First-principles data

| Compound | Symmetry | System | Functional | Remark | Result |
|---|---|---|---|---|---|
| an isolated pair of neutral Ni and Pb atoms | - | lowest electronic state found, head-on collision, by centre-of-mass energy | scalar-relativistic r2SCAN | not checked against measurements | turning-point distance for a collision energy of 1000 eV 0.667 angstrom; turning-point distance for a collision energy of 3000 eV 0.4907 angstrom |
| bilayer of MoSSe (Se-Mo-S from the bottom) on MoSe2 sliding from AbA BaB to AbA CbC stacking | - | stacking notation starts at the bottom, capitals mark anions, common in-plane lattice imposed on the layers | rev-vdW-DF2 | not checked against measurements; sensitive to the choice of valence shells | areal interlayer binding energy with AbA BaB stacking order 23.00 meV Å⁻²; barrier to interlayer sliding (initial stacking AbA BaB) 29.64 meV per unit cell; areal energy barrier for lateral sliding out of the AbA BaB stacking order 3.222 meV Å⁻²; energy barrier for sliding out of the AbA CbC configuration 3.19 meV per unit cell; interlayer τ_max (sliding from AbA BaB) 659 MPa |
| amorphous 2:1:1 indium-gallium-zinc oxide | - | In atom (bonded to 6 O; 3.95 Å from the defect) at an O vacancy holding two H (charge +2; as one H on metal and a hydroxyl; the missing O was bonded to 2 Ga and 1 Zn; nearest metals Ga at 1.8 Å, Ga at 1.9 Å, Zn at 2.1 Å, Ga at 2.5 Å and Ga at 3.7 Å) | LAK on r2SCAN geometries | such values missed their lab check, which had only other elements; a learned potential made the glass; the sign means little, as η is near 1 | ¹¹⁵In quadrupolar coupling constant C_Q 181 MHz |
| Si(100)-(2×1) surface with every surface dimer terminated by one H per atom | - | etch step (*Si)2SiH2 + H(g) → (*Si)SiH3 + *Si• (H• breaking the Si-Si back bond; once the site has reacted with 1 H2), 1.18 nm² surface cell | r2SCAN+rVV10 | not checked against measurements | ΔE from the separated reactants to the product -1.06 eV |
| (2×2) phase of fcc-site O on Ir(111) at 1/4 ML coverage | - | Cl atom (in Cl3Si; bonded to Si; one of 2 alike) of reacted Si2Cl6 (split into Cl2Si (on Ir and O), Cl3OSi (with O from the slab, on Ir) and Cl (on Ir)), surface concentration Γ = 0.98 nm⁻² | PBEsol ΔSCF on r2SCAN+rVV10 geometries | its lab check passed, but had no case like this; other products may be lower; a charge-transfer final state, so the main line may lie higher | Cl 2p3/2 XPS peak position on a Fermi-referenced binding-energy scale calibrated with one measured line 199.96 eV |
| transformation of NH3 plus Si(OH)3(OSiF3) into SiF3(NH2) plus Si(OH)4 under aqueous conditions | - | undissociated solutes at 1 mol L⁻¹ in pure water, no explicit solvent molecules | r2SCAN-D4/SMD//B3LYP-D4 | checked against only a few measurements | reaction free energy at 25 °C 33.7 kJ/mol |
| wurtzite AlN | - | N-site C (C_N), charge +1, spin 1, about C1 symmetry, nucleus: Al with 3 N at 1.84 to 1.87 Å and 1 C at 2.06 Å, 2.06 Å from the atom with the most spin | DFT-HSE06 | - | aluminum-27 nuclear quadrupole coupling eQV_zz/h 11.8 MHz; electric field gradient asymmetry parameter 0.34; atomic spin population (Voronoi partitioning) 0.061 electrons; integrated s spin density inside the atomic PAW sphere -0.001 electrons; spin-up minus spin-down p occupation in the atom's PAW sphere 0.025 electrons; d-projected spin magnetization within the atom's PAW sphere 0.017 electrons |
| 4H-SiC | P6_3mc, #186 | Si-site Mg next to Si-site As (Mg_Si–As_Si), 4H polytype, charge +1, Cs symmetry, local vibrational mode: the 4th highest of 4, mostly of atoms other than the defect's Mg, in a phonon gap | DFT-r2SCAN | its lab check passed, but had no case like this | ω_harm 650 cm⁻¹; ω_harm (²⁶Mg substituted for ²⁴Mg at the defect Mg) 650 cm⁻¹ |